Computed values

| crystal | symmetry | case | method | remark | result |
|---|---|---|---|---|---|
| Pd$_{8}$In | I4/mmm, tetragonal | - | AM05 | doubtful: it includes the strain energy of another functional's geometry | E$_{f}$ -0.21 eV/atom |
| cobalt ditelluride | C2/m, monoclinic | (110) face, film 10.0 angstroms in thickness | LDA | - | work function φ 4.97 eV |
| WMo3S6Te2 | P3m1 | Fe substituting for Mo (site 3 of 3), 8.33% Fe | rVV10 | doubtful: the moment doesn't fit the electron count, so bands are partly filled on this k-mesh | net spin magnetisation per cell 2.105 μ_B; largest on-site spin moment 1.958 μ_B |
| Sr$_{2}$Mg$_{3}$Ag$_{2}$ | C2/m, monoclinic | Zn$_{Mg}$ center (next to 4 Ag and 2 Mg), 1 out of 12 | r2SCAN | - | near-Fermi-level density of states (DOS, window half-width ≈ 0.4 eV) 0.509 states/eV per atom |
| Ca4Ir | I41/amd | (001) surface, 4.0 Å film | PBEsol | - | surface energy 0.50 J/m² |
| stannite CuZn$_{2}$InS$_{4}$ | I$\bar{4}$2m, tetragonal | (100) face, film 5.4 angstroms in thickness | r2SCAN | - | average nearest-neighbour interatomic distance 2.277 Å; distance between the top and bottom atomic planes of the slab 5.032 Å; shortest interatomic contact 2.173 Å |
| NpSi2 | C2/c | neutral Si vacancy, 24-atom cell, Si-rich | PET-OMat-S (machine-learned potential) | - | defect formation enthalpy ΔH$_{f}$ 0.49 eV |
| NiC$_{4}$N$_{2}$H$_{8}$O$_{4}$ | C2/m, monoclinic | - | PBEsol | - | largest on-site spin moment 1.577 μ_B |